{"compound": "Mo5Ta3", "space_group": "I4/mmm, #139", "method": "PBEsol", "remark": "without LO-TO splitting", "maximum zone-center phonon frequency (no LO-TO splitting) [1/cm]": 256}
{"compound": "ReNbS2Te2", "space_group": "Imm2, #44", "system": "neutral tellurium monovacancy (next to 2 Nb and 1 Re), 36 atoms/cell", "method": "SCAN+rVV10", "DOS within ~0.4 eV of E_F [states/eV per atom]": 0.484}
{"compound": "rhombohedral MoS2", "method": "HSE06+D3(BJ)", "theoretical widest DOS gap near the Fermi level E_F [eV]": 1.231, "theoretical electronic gap between occupied and empty levels [eV]": 1.231}
{"compound": "IrV3Zr2", "space_group": "R-3m, #166", "method": "HSEsol", "DOS within ~0.4 eV of E_F [states/eV per atom]": 0.443}
{"compound": "CuNaC2 (110) surface", "space_group": "P4/mmm, #123", "system": "film thickness 15.8 Å", "method": "HSE06", "theoretical bandgap energy [eV]": 2.4}
{"compound": "CaSr2Ba3O6", "space_group": "C2, #5", "method": "r2SCAN", "orientationally averaged effective hole mass (harmonic average) [mₑ]": 2.078, "formation energy referenced to the C2/m phases of Sr5CaO6 and Ba5CaO6 [meV per atom]": 17.14}
{"compound": "Fe2Pt3Ni3", "space_group": "Pmmm", "method": "PBEsol", "DOS within ~0.4 eV of E_F [states/eV per atom]": 0.959, "spin polarization near the Fermi level [%]": -50.33, "maximum atom-resolved spin moment [Bohr magnetons]": 3.095}
{"compound": "SnAgF6", "space_group": "P-1, #2", "system": "neutral silver monovacancy, 32-atom cell, μ_i = μ_i(pure element)", "method": "LDA", "remark": "doubtful: it includes the strain energy of another functional's geometry", "energy of formation [eV]": 4.1}
{"compound": "Al2Ti3Hf2C3", "space_group": "R3m, #160", "system": "neutral hafnium monovacancy (6-fold site), 40-atom cell, μ_i = μ_i(pure element)", "method": "r2SCAN+SOC", "remark": "doubtful: it includes the strain energy of another functional's geometry", "energy of formation [eV]": 7.6}
{"compound": "Mo4Nb3Ta", "space_group": "P2/m, #10", "method": "HSE06", "DOS within ~0.4 eV of E_F [states/eV per atom]": 0.602}
{"compound": "hexagonal YSi2", "system": "rhenium substitutional on yttrium, x_Re = 12.5%", "method": "PBEsol", "DOS within ~0.4 eV of E_F [states/eV per atom]": 0.402}
{"compound": "ScLuY2O6", "space_group": "P-6m2, #187", "method": "PBEsol", "enthalpy of formation [eV/atom]": -3.6}
{"compound": "HP2-SiS2", "system": "germanium substitutional on sulfur (site 3 of 6), substitution level 1/24", "method": "HSE06", "theoretical widest DOS gap near the Fermi level E_F [eV]": 2.687, "theoretical electronic gap between occupied and empty levels [eV]": 2.687}
{"compound": "Mo3W2Nb3", "space_group": "P-1, #2", "method": "PET-OMAD-S (machine-learned potential)", "enthalpy of formation [eV/atom]": -0.1}
{"compound": "Mg3Y3Au2Ga", "space_group": "P-62m", "system": "(10-10) surface, 19.7 Å film", "method": "PBEsol", "specific surface energy [J m-2]": 1.4}
{"compound": "Pt3RhNb4", "space_group": "P4/mmm, #123", "system": "zirconium substitutional on niobium (next to 4 Nb and 8 Pt), substitution level 1/16", "method": "PBEsol", "remark": "doubtful", "substitution energy [eV]": -0.4}
{"compound": "BeZn4Se3Te2", "space_group": "Imm2", "system": "(100) surface, 4.0 Å film", "method": "r2SCAN", "electron affinity (EA) [eV]": 3.0}
{"compound": "Ga2Te5", "space_group": "I4/m, #87", "system": "molybdenum substitutional on gallium, substitution level 1/8", "method": "LDA", "M_tot per cell [Bohr magnetons]": 0.997, "maximum atom-resolved spin moment [Bohr magnetons]": 0.668}
{"compound": "Mg3S2Se", "space_group": "Cc", "system": "(010) surface, 18.3 Å film", "method": "r2SCAN", "specific surface energy [J m-2]": 0.6}
{"compound": "Al2Cu4TiSc", "space_group": "Fddd, #70", "system": "neutral scandium-on-aluminum antisite, 32 atoms/cell", "method": "HSE06", "DOS within ~0.4 eV of E_F [states/eV per atom]": 0.280}
{"compound": "Ag4HfSc", "space_group": "P4/mmm, #123", "system": "neutral silver-on-scandium antisite, 24 atoms/cell", "method": "HSE06", "DOS within ~0.4 eV of E_F [states/eV per atom]": 0.385}
{"compound": "Zn2Ru2YC", "space_group": "P4/mmm, #123", "system": "chlorine substitutional on carbon, substitution level 1/4", "method": "r2SCAN", "DOS within ~0.4 eV of E_F [states/eV per atom]": 0.410}
{"compound": "Hf3S2SeTe3", "space_group": "Cm", "system": "sheet, 2 layers", "method": "TM", "DOS within ~0.2 eV of E_F [states/eV per atom]": 0.147}
{"compound": "Sc2BiSbTe6", "space_group": "P1", "system": "Ti substituting for Sc (site 2 of 2), 1 in 6", "method": "r2SCAN+D3(BJ)", "unit cell dimension a [angstrom]": 4.206, "cell parameter along the b axis [angstrom]": 7.291, "lattice parameter c [angstrom]": 10.49, "average nearest-neighbor distance at the 6-coordinate dopant site [angstrom]": 2.877, "change in average atomic volume [%]": -0.821}